crystal	space group	case	theory	mean O–C distance (defect O to 2 C neighbours) [Å]
C (carbon)	Fd-3m, #227	Al_C–O_C, Cs-symmetric defect, net charge -1	RPBE at r²SCAN's lattice	1.404